Calculated properties

| crystal | symmetry | system | method | remark | a_iso(¹¹⁹Sn) [MHz] | anisotropic part (A∥ − a)/2 of the ¹¹⁹Sn hyperfine interaction [MHz] |
|---|---|---|---|---|---|---|
| rutile SnO2 | #136 | N substitutional on O (N_{O}), charge +3, spin 1, about C1 symmetry, nucleus: Sn with 6 O at 1.98 to 2.31 Å, 2.99 Å from the atom with the most spin | HSE06 | this charge is never the stable one; the isotropic part lacks core polarization | -67.3 | -8.85 |